First-principles data

crystal  case  theory  remark  log10(k/s⁻¹) from the adsorbed state at 250 °C
amorphous Al2O3 with 7.2 OH per nm²  reaction O-H* + Mo(MeCp)(CO)2(NO) → O-Mo(CO)2(NO)* + MeCpH (Mo(MeCp)(CO)2(NO) = dicarbonyl(methylcyclopentadienyl)(nitrosyl)molybdenum) at a full inhibitor layer of acetylacetone (enol) (bound by Hacac + OH* → C5H7O2* + H2O; 3.6 per nm²), 1.11 nm² cell, gas at 10 Pa  transition-state theory on HSE06-D3(BJ)//r²SCAN+rVV10  not checked against measurements; a surface atom is drawn up, over an unknown barrier; an unconfirmed saddle; one patch of a glass that a learned potential made; the slab has a lower form; with estimated vibrations  -16.4
amorphous SiO2 film surface with an areal OH density of 4.1/nm²  reaction O-H* + HfCpCl3 → O-HfCl3* + CpH (HfCpCl3 = trichloro(cyclopentadienyl)hafnium), at a gas pressure of 10 Pa, in a 1.45 nm² simulation cell  transition-state theory on rev-vdW-DF2//r²SCAN+rVV10  this method missed its lab check on sticking probabilities; one patch of a glass that a learned potential made; the adsorbed and transition states count from slightly different forms of the surface; the reference surface relaxed to a lower form; the slab has a lower form; with estimated vibrations  3.7
Ru(0001) (clean surface)  reaction [CHO2]* + Ru(tmm)(CO)3 → [CHO2]Ru(tmm)(CO)2* + CO (Ru(tmm)(CO)3 = tricarbonyl(trimethylenemethane)ruthenium) at a full inhibitor layer of HCOOH (bound by HCOOH → CHO2* + ½ H2; 7.6 per nm²), at a gas pressure of 10 Pa, in a 1.57 nm² simulation cell  transition-state theory on rev-vdW-DF2//r²SCAN+rVV10  not checked against measurements; an unconfirmed saddle; with estimated vibrations  -9.5
amorphous Si3N4 with 4.3×10¹⁴ cm⁻² NH2 and 4.3×10¹⁴ cm⁻² NH  reaction Mo(NtBu)2(NMe2)2 → MoC12H30N4* (in which the surface's N-Si bond parts; Mo(NtBu)2(NMe2)2 = bis(tert-butylimido)bis(dimethylamido)molybdenum), at a gas pressure of 10 Pa, in a 2.33 nm² simulation cell  transition-state theory on optB88-vdW//r²SCAN+rVV10  r2SCAN+rVV10 missed its lab check on sticking probabilities; its edge-sharing tetrahedra may be unusually reactive; one patch of a glass that a learned potential made; the slab has a lower form; with estimated vibrations  -3.2
W(110) (clean surface)  reaction [C2H5O]* + Ru(EtCp)2 → EtCp* + [C2H5O]Ru(EtCp) (Ru(EtCp)2 = bis(ethylcyclopentadienyl)ruthenium) at a full inhibitor layer of ethanol (bound by EtOH → C2H5O* + ½ H2; 6.7 per nm²), at a gas pressure of 10 Pa, in a 1.48 nm² simulation cell  transition-state theory on optB88-vdW//r²SCAN+rVV10  not checked against measurements; an inhibitor lifts off the surface, over an unknown barrier; from a constrained structure, not a true saddle; with estimated vibrations  -36.1
amorphous HfO2 with 6.7 OH per nm²  reaction RuCpEt(CO)2 → Ru(C5H5)(CO)2* + Et* (RuCpEt(CO)2 = dicarbonyl(cyclopentadienyl)(ethyl)ruthenium), 1.19 nm² cell, gas at 10 Pa  transition-state theory on optB88-vdW//r²SCAN+rVV10  r2SCAN+rVV10 missed its lab check on sticking probabilities; a lower path may exist; a structure isn't fully relaxed; one patch of a glass that a learned potential made; the saddle may be that of another motion; with estimated vibrations  -10.3
bare TiN(100) surface  reaction [C5H4N]* + Ru(chd)(CO)3 → [C5H4N]Ru(chd)(CO)2* + CO (Ru(chd)(CO)3 = tricarbonyl(1,3-cyclohexadiene)ruthenium) at a full inhibitor layer of pyridine (bound by pyridine → C5H4N* + ½ H2; 4.5 per nm²), less one molecule per cell,, at a gas pressure of 10 Pa, in a 1.78 nm² simulation cell  transition-state theory on rev-vdW-DF2//r²SCAN+rVV10  not checked against measurements; a spectator ligand has slipped on or left its metal; from a constrained structure, not a true saddle; other bonds change too; with estimated vibrations  -14.6
Mo(110) (clean surface)  reaction Mo(NMe2)4 → Mo(NMe2)3* + NMe2* (Mo(NMe2)4 = tetrakis(dimethylamido)molybdenum) at a full inhibitor layer of butanethiol (bound by BuSH → C4H9S* + ½ H2; 5.9 per nm²), at a gas pressure of 10 Pa, in a 1.54 nm² simulation cell  transition-state theory on optB88-vdW//r²SCAN+rVV10  not checked against measurements; a surface atom is drawn up, over an unknown barrier; from a constrained structure, not a true saddle; with estimated vibrations  -61.5